1. clean (111) surface of iridium, surface Ir atom (bonded to 9 Ir, and to O of the adsorbate; level with the adsorbate-free surface's top heavy atom; one of 3 alike) beside intact adsorbed Ir(acac)3, areal coverage of 0.63 per square nanometer: RPBE ΔSCF on r2SCAN+rVV10 geometries (remark: its lab check passed, but had no case like this) core-level Ir 4f7/2 binding energy (from the Fermi level, calibrated to one measured line) 60.72 eV, core-level Ir 4f7/2 binding-energy shift (relative to the substrate's own line) -0.09 eV